First-principles data

According to r2SCAN+rVV10, Ge-alloyed polar Pca2₁ Hf₀.₅Zr₀.₅O₂ with Ge on 6.25% of cation sites ((001) epitaxial film, +1% biaxial strain, alloy modeled by one Hf₁₅Zr₁₅Ge₂O₆₄ SQS) has an average Born effective charge of Ge of 4.43 e, an average Born effective charge of Hf of 5.24 e, an average Born effective charge of Zr of 5.31 e and an average Born effective charge of O of -2.61 e.